| compound | space group | case | functional | remark | result | experiment |
|---|---|---|---|---|---|---|
| WMo3S8 | Pmm2 | - | r²SCAN+D3(BJ) | - | reciprocal of the direction-averaged inverse hole effective mass 0.714 m₀ | - |
| ordered Ge0.5Sn0.5S2 | I-4 | - | r2SCAN | - | reciprocal of the direction-averaged inverse hole effective mass 0.672 m₀ | - |
| SnHfO2S | P4/mmm | - | PBE | - | reciprocal of the direction-averaged inverse hole effective mass 0.142 m₀ | - |
| ordered AlTe0.25Se0.5S0.25 | - | ultrathin sheet, uniaxial strain εyy = +4%, y in-plane and ⊥ shortest lattice vector | PBE+D3(BJ) | - | reciprocal of the direction-averaged inverse hole effective mass 0.237 m₀; E_strain 10.21 meV/atom; uniaxial stress (tension positive) 2.611 N/m | - |
| Pb3Hf2S7 | I4/mmm | - | PBEsol | - | reciprocal of the direction-averaged inverse hole effective mass 0.861 m₀ | - |
| Y2TaNbO8 | C2 | - | mBJ | - | reciprocal of the direction-averaged inverse hole effective mass 2.207 m₀ | - |
| ordered CuIn0.5Al0.5O2 | C2/m | uniaxial strain ∥ [100]: -1% | PBE | doubtful | reciprocal of the direction-averaged inverse hole effective mass 2.817 m₀ | - |
| Mg3Hf2O7 | Cmc21 | +4.5% biaxial strain in the (001) plane | vdW-DF-C09 | doubtful | reciprocal of the direction-averaged inverse hole effective mass 1.186 m₀ | - |
| CdCO3 | R-3c | cell parameters taken from MgCO3 | PW91 | - | reciprocal of the direction-averaged inverse hole effective mass 1.421 m₀ | - |
| zinc blende SiC | - | (111) in-plane biaxial strain of +3%, no out-of-plane cell relaxation | PBE | - | reciprocal of the direction-averaged inverse hole effective mass 0.499 m₀; E_strain 31.52 meV/atom; average in-plane stress (tensile positive) 15.27 GPa | unstrained SiC (3C, F-43m): hole mass 0.45 m_e |
| ordered Ga0.2Al0.8As0.8Sb0.2 | R3m | (0001) in-plane biaxial strain of -2.4%, no out-of-plane cell relaxation | PBE | doubtful: the gap is so narrow that the bands may be inverted | reciprocal of the direction-averaged inverse hole effective mass 0.243 m₀ | - |
| ordered Ge2.5Si0.5N4 | R-3m | - | PW91 | - | reciprocal of the direction-averaged inverse hole effective mass 0.781 m₀ | - |
| rock salt SrS | - | - | r2SCAN | - | reciprocal of the direction-averaged inverse hole effective mass 0.564 m₀ | - |
| Bi2Te2Se | - | ultrathin sheet | PBEsol | - | reciprocal of the direction-averaged inverse hole effective mass 0.302 m₀ | - |
| SrTiO3 | P4mm | - | r²SCAN+SOC | doubtful | reciprocal of the direction-averaged inverse hole effective mass 1.157 m₀ | - |
| NaLiTaNbO6 | R3 | - | LDA | - | reciprocal of the direction-averaged inverse hole effective mass 2.400 m₀ | - |